DFT results

[RPBE//r²SCAN+rVV10] GaN(0001) with 75% of the surface Ga atoms terminated by NH2 and 25% by NH3, etch step *Ga + *NH2 + HF(g) + NH3(g) → *Ga-F + NH3(g) + NH3(g) (HF turning NH2 into NH3, with NH3 as the proton's relay), 1.05 nm² cell (remark: not checked against measurements; includes a rearrangement after desorption; the polar slab has an unscreened field): desorption energy of the two gaseous products together = -2.21 eV
[HSE06-D3(BJ)//r²SCAN+rVV10] hydroxylated ZrO2(-111) (monoclinic) bearing 2.3 terminal OH/nm², 2.3 bridging OH/nm² and 2.3 H2O/nm², etch step *Zr + *OH + HF(g) + H2O(g) → *Zr-F + H2O(g) + H2O(g) (HF turning OH into H2O, with H2O as the proton's relay), 1.33 nm² cell (remark: not checked against measurements; a better way to the gas may need less): desorption energy E_des of both gas-phase products = 1.80 eV